First-principles data

According to r2SCAN, polar orthorhombic (Pca21) HfO2 (stress-free, uniform polarization reversal with oxygen crossing the cation planes, through Pbcm) (remark: not checked against measurements) has a switching barrier of 182.0 meV per formula unit and a spontaneous polarization (half the charge switched along c) of 69.3 μC/cm².
According to r2SCAN, polar orthorhombic HfO$_{2}$ (space group 29) with cation-site Ca at 3.12% and compensating O vacancies on 1.56% of the O sublattice (fully relaxed, one Hf$_{31}$CaO$_{63}$ SQS, uniform shift-across (SA) switching path through Pbcm, O passing through the cation planes) (remark: not checked against measurements) has a switching barrier of 178.0 meV per formula unit, an energy of the reversed state relative to the start, with the dopants left in place of -0.1 meV per formula unit and a spontaneous polarization (half the charge switched along c) of 67.6 μC/cm².
At the r2SCAN+rVV10 level, polar orthorhombic HfO$_{2}$ (space group 29) with cation-site Dy at 6.25% and compensating O vacancies on 1.56% of the O sublattice (unstressed, a single quasi-random Hf$_{30}$Dy$_{2}$O$_{63}$ supercell, uniform P reversal in which polar and spacer layers trade places) (remark: not checked against measurements; another path to the same state is lower) shows a switching barrier of 95.7 meV per formula unit.
According to LDA, polar orthorhombic (Pca21) Hf0.5Zr0.5O2 with Y on 12.5% of the cation sites and compensating vacancies on 3.12% of the O sites (stress-free, one quasi-random Hf14Zr14Y4O62 cell, lowest unconstrained path found for polarization reversal in 32 formula units) (remark: not checked against measurements) has a switching barrier of 67.9 meV per formula unit.
According to LDA, polar orthorhombic (Pca21) HfO2 with Ti on 6.25% of the cation sites ((111) film at +1% biaxial strain, one quasi-random Hf30Ti2O64 cell, lowest unconstrained path found for polarization reversal in 32 formula units) (remark: not checked against measurements) has a switching barrier of 91.2 meV per formula unit.
According to r2SCAN+rVV10, ZrO$_{2}$ (Pca2₁) doped with Ce at 6.25% of the cation sublattice ((111) film, +2% biaxial strain, Zr$_{30}$Ce$_{2}$O$_{64}$ SQS cell, homogeneous polarization switching via Pbcm with O crossing the cation planes) (remark: not checked against measurements) has a switching barrier of 146.2 meV per formula unit, an energy of the reversed state relative to the start, with the dopants left in place of -5.5 meV per formula unit, a spontaneous polarization (half the charge switched along c) of 72.5 μC/cm² and a spontaneous polarization (normal to the film) of 41.3 μC/cm².
According to PBEsol, polar orthorhombic Hf$_{0.5}$Zr$_{0.5}$O$_{2}$ (space group 29) with cation-site La at 6.25% and compensating O vacancies on 1.56% of the O sublattice ((111) film, +1% biaxial strain, Hf$_{15}$Zr$_{15}$La$_{2}$O$_{63}$ SQS cell, homogeneous polarization switching with polar and spacer layers interchanged) (remark: not checked against measurements) has a switching barrier of 39.7 meV per formula unit, an energy of the reversed state relative to the start, with the dopants left in place of 21.4 meV per formula unit and a spontaneous polarization (half the charge switched along c) of 43.4 μC/cm².
According to r2SCAN+rVV10, polar orthorhombic HfO$_{2}$ (space group 29) with cation-site Mg at 3.12% and compensating O vacancies on 1.56% of the O sublattice ((111) film, +3% biaxial strain, Hf$_{31}$MgO$_{63}$ SQS cell, homogeneous polarization switching via the tetragonal phase) (remark: not checked against measurements; the tetragonal structure is no minimum here, so the path may pass by others) has a switching barrier of 34.8 meV per formula unit, an energy of the reversed state relative to the start, with the dopants left in place of 4.7 meV per formula unit, a spontaneous polarization (half the charge switched along c) of 40.5 μC/cm² and a spontaneous polarization (normal to the film) of 22.8 μC/cm².
According to PBEsol, polar orthorhombic (Pca21) Hf0.5Zr0.5O2 with Al on 12.5% of the cation sites and Ta on 12.5% of the cation sites (stress-free, one quasi-random Hf12Zr12Al4Ta4O64 cell, lowest unconstrained path found for polarization reversal in 32 formula units) (remark: not checked against measurements; the saddle is unconfirmed) has a switching barrier of 23.4 meV per formula unit.
At the PBEsol level, polar orthorhombic HfO$_{2}$ (space group 29) with cation-site Co at 9.38% and compensating O vacancies on 4.69% of the O sublattice (stress-free, single Hf$_{29}$Co$_{3}$O$_{61}$ special quasirandom structure, lowest-barrier path found without constraints for polarization reversal in 32 formula units) (remark: not checked against measurements) shows a switching barrier of 13.0 meV per formula unit.
According to HSE06 on r2SCAN+rVV10 geometries, polar orthorhombic HfO$_{2}$ (space group 29) with cation-site Ba at 6.25% and compensating O vacancies on 3.12% of the O sublattice (fully relaxed, one Hf$_{30}$Ba$_{2}$O$_{62}$ SQS, uniform shift-across (SA) switching path through Pbcm, O passing through the cation planes) (remark: not checked against measurements) has a switching barrier of 159.7 meV per formula unit.
According to r2SCAN, polar orthorhombic (Pca21) ZrO$_{2}$ with Y on 6.25% of the cation sites and F on 3.12% of the anion sites (unstressed, a single quasi-random Zr$_{30}$Y$_{2}$O$_{62}$F$_{2}$ supercell, uniform P reversal in which polar and spacer layers trade places) (remark: not checked against measurements) has a switching barrier of 54.6 meV per formula unit, an energy of the reversed state relative to the start, with the dopants left in place of 34.1 meV per formula unit and a spontaneous polarization (half the charge switched along c) of 48.4 μC/cm².
At the PBEsol level, polar orthorhombic (Pca21) Hf0.5Zr0.5O2 with Ge on 18.8% of the cation sites (stress-free, one quasi-random Hf13Zr13Ge6O64 cell, lowest unconstrained path found for polarization reversal in 32 formula units) (remark: not checked against measurements; the polar phase is strongly distorted) shows a switching barrier of 105.4 meV per formula unit.
According to r2SCAN, polar orthorhombic (Pca21) Hf0.5Zr0.5O2 with Si on 6.25% of the cation sites ((111) film at -1% biaxial strain, one quasi-random Hf15Zr15Si2O64 cell, uniform polarization reversal with oxygen crossing the cation planes, through Pbcm) (remark: not checked against measurements) has a switching barrier of 188.3 meV per formula unit, an energy of the reversed state relative to the start, with the dopants left in place of -3.7 meV per formula unit and a spontaneous polarization (half the charge switched along c) of 82.6 μC/cm².
At the LDA level, wurtzite-structure Al$_{0.67}$Sc$_{0.33}$N with 12.5% of its cation sites occupied by La (stress-free, one Al$_{26}$Sc$_{16}$La$_{6}$N$_{48}$ SQS, homogeneous ferroelectric reversal along the path through the layered-hexagonal nonpolar reference) (remark: not checked against measurements) shows a switching barrier of 99.1 meV per formula unit, an energy of the reversed state relative to the start, with the dopants left in place of 20.1 meV per formula unit and a spontaneous polarization (half the charge switched along c) of 99.6 μC/cm².
At the LDA level, wurtzite-structure Al$_{0.75}$Sc$_{0.25}$N with 8.33% of its cation sites occupied by Ga (Al$_{32}$Sc$_{12}$Ga$_{4}$N$_{48}$ SQS (one configuration), (0001) film strained biaxially by +3%, homogeneous +P to -P or reverse switching through the layered hexagonal structure) (remark: not checked against measurements) shows a switching barrier of 88.1 meV per formula unit and an energy of the reversed state relative to the start, with the dopants left in place of 3.7 meV per formula unit.
At the LDA level, HfO$_{2}$ (Pca2₁) doped with Ti at 9.38% of the cation sublattice (fully relaxed, one Hf$_{29}$Ti$_{3}$O$_{64}$ SQS, uniform shift-across (SA) switching path through Pbcm, O passing through the cation planes) (remark: not checked against measurements) shows a switching barrier of 142.8 meV per formula unit, an energy of the reversed state relative to the start, with the dopants left in place of 0.2 meV per formula unit and a spontaneous polarization (half the charge switched along c) of 68.1 μC/cm².
According to PBEsol, polar orthorhombic HfO$_{2}$ (space group 29) with cation-site Mn at 3.12% and compensating O vacancies on 1.56% of the O sublattice (zero stress, one Hf$_{31}$MnO$_{63}$ SQS supercell, coherent switching path through the t-phase) (remark: not checked against measurements) has a switching barrier of 66.5 meV per formula unit, an energy of the reversed state relative to the start, with the dopants left in place of 10.3 meV per formula unit and a spontaneous polarization (half the charge switched along c) of 50.6 μC/cm².
According to HSE06 on r2SCAN+rVV10 geometries, polar orthorhombic (Pca21) Hf0.5Zr0.5O2 with Lu on 12.5% of the cation sites and Ta on 12.5% of the cation sites (stress-free, one quasi-random Hf12Zr12Lu4Ta4O64 cell, uniform polarization reversal through the tetragonal structure) (remark: not checked against measurements) has a switching barrier of 47.4 meV per formula unit.
At the r2SCAN+rVV10 level, polar orthorhombic (Pca21) ZrO2 ((111) film at 0% biaxial strain, uniform polarization reversal with the polar and spacer layers swapping roles) (remark: not checked against measurements) shows a switching barrier of 42.6 meV per formula unit, a spontaneous polarization (half the charge switched along c) of 53.7 μC/cm² and a spontaneous polarization (normal to the film) of 31.3 μC/cm².
According to r2SCAN, wurtzite-structure ZnO with 50% of its cation sites occupied by Mg (Zn$_{24}$Mg$_{24}$O$_{48}$ SQS (one configuration), (0001) film strained biaxially by -2%, homogeneous +P to -P or reverse switching through the layered hexagonal structure) (remark: not checked against measurements) has a switching barrier of 304.3 meV per formula unit and an energy of the reversed state relative to the start, with the dopants left in place of -0.1 meV per formula unit.
At the HSE06 on r2SCAN+rVV10 geometries level, wurtzite GaN doped with Ca on 6.25% of cation sites and charge-compensated by vacancies on 2.08% of the N sites (stress-free, single Ga$_{45}$Ca$_{3}$N$_{47}$ special quasirandom structure, lowest-barrier path found without constraints for polarization reversal in 48 formula units) (remark: not checked against measurements) shows a switching barrier of 94.5 meV per formula unit.
According to r2SCAN+rVV10, polar orthorhombic Hf$_{0.5}$Zr$_{0.5}$O$_{2}$ (space group 29) with cation-site Mg at 3.12% and compensating O vacancies on 1.56% of the O sublattice ((001) film, 0% biaxial strain, Zr$_{16}$Hf$_{15}$MgO$_{63}$ SQS cell, homogeneous polarization switching with polar and spacer layers interchanged) (remark: not checked against measurements) has a switching barrier of 51.2 meV per formula unit, an energy of the reversed state relative to the start, with the dopants left in place of 17.5 meV per formula unit and a spontaneous polarization (half the charge switched along c) of 50.5 μC/cm².
At the HSE06 on r2SCAN+rVV10 geometries level, polar orthorhombic (Pca21) HfO2 with Y on 6.25% of the cation sites, compensating vacancies on 1.56% of the O sites and uncompensated vacancies on 3.12% of the O sites (stress-free, one quasi-random Hf30Y2O61 cell, uniform polarization reversal with oxygen crossing the cation planes, through Pbcm) (remark: not checked against measurements; an electronic state is unsure) shows a switching barrier of 191.9 meV per formula unit.
At the PBEsol level, polar orthorhombic (Pca21) HfO2 with Sc on 6.25% of the cation sites and Nb on 6.25% of the cation sites (stress-free, one quasi-random Hf28Sc2Nb2O64 cell, lowest unconstrained path found for polarization reversal in 32 formula units) (remark: not checked against measurements) shows a switching barrier of 53.9 meV per formula unit.
At the r2SCAN+rVV10 level, polar orthorhombic (Pca21) HfO2 with Al on 12.5% of the cation sites and Nb on 12.5% of the cation sites (stress-free, one quasi-random Hf24Al4Nb4O64 cell, lowest unconstrained path found for polarization reversal in 32 formula units) (remark: not checked against measurements; the path passes a structure below both polar states; the saddle is unconfirmed) shows a switching barrier of 14.0 meV per formula unit.
At the HSE06 on r2SCAN+rVV10 geometries level, wurtzite-structure GaN with 16.7% of its cation sites occupied by Lu ((0001)-oriented film at -3% biaxial strain, single Ga$_{40}$Lu$_{8}$N$_{48}$ special quasirandom structure, lowest unconstrained polarization-switching path found for 48 formula units) (remark: not checked against measurements) shows a switching barrier of 100.3 meV per formula unit.
At the LDA level, Si-doped, O-deficient polar orthorhombic Pca2_1 ZrO$_{2}$ with Si on 3.12% of cation sites and uncompensated vacancies on 1.56% of O sites (zero stress, one Zr$_{31}$SiO$_{63}$ SQS supercell, coherent switching path through the t-phase) (remark: not checked against measurements) shows a switching barrier of 29.8 meV per formula unit, an energy of the reversed state relative to the start, with the dopants left in place of 14.6 meV per formula unit and a spontaneous polarization (half the charge switched along c) of 53.0 μC/cm².
At the PBEsol level, polar orthorhombic (Pca21) ZrO2 with Ge on 6.25% of the cation sites ((111) film at +1% biaxial strain, one quasi-random Zr30Ge2O64 cell, uniform polarization reversal with the polar and spacer layers swapping roles) (remark: not checked against measurements) shows a switching barrier of 15.6 meV per formula unit, an energy of the reversed state relative to the start, with the dopants left in place of 0.0 meV per formula unit and a spontaneous polarization (half the charge switched along c) of 42.1 μC/cm².
At the r2SCAN level, polar orthorhombic (Pca21) Hf0.5Zr0.5O2 with Fe on 12.5% of the cation sites and compensating vacancies on 3.12% of the O sites (stress-free, one quasi-random Hf14Zr14Fe4O62 cell, uniform polarization reversal with oxygen crossing the cation planes, through Pbcm) (remark: not checked against measurements; includes an atom's hop to another site; an electronic state is unsure) shows a switching barrier of 140.2 meV per formula unit, an energy of the reversed state relative to the start, with the dopants left in place of 19.1 meV per formula unit and a spontaneous polarization (half the charge switched along c) of 73.9 μC/cm².
At the r2SCAN level, wurtzite-structure Al$_{0.83}$Sc$_{0.17}$N with 8.33% of its cation sites occupied by Gd (stress-free, one Al$_{36}$Sc$_{8}$Gd$_{4}$N$_{48}$ SQS, homogeneous ferroelectric reversal along the path through the layered-hexagonal nonpolar reference) (remark: not checked against measurements) shows a switching barrier of 180.5 meV per formula unit and an energy of the reversed state relative to the start, with the dopants left in place of 3.8 meV per formula unit.
According to HSE06 on r2SCAN+rVV10 geometries, wurtzite-structure AlN with 41.7% of its cation sites occupied by Y (stress-free, single Al$_{28}$Y$_{20}$N$_{48}$ special quasirandom structure, lowest-barrier path found without constraints for polarization reversal in 48 formula units) (remark: not checked against measurements) has a switching barrier of 28.0 meV per formula unit.